## manganese molybdenum nitride MnMoN2 (#160)
r²SCAN, averaged at 300 K results
average effective mass of holes: 1.22 mₑ

## Ba4Zn5As2O6 (#139)
r2SCAN meta-GGA results
average volume per atom: 17.6 Å³/atom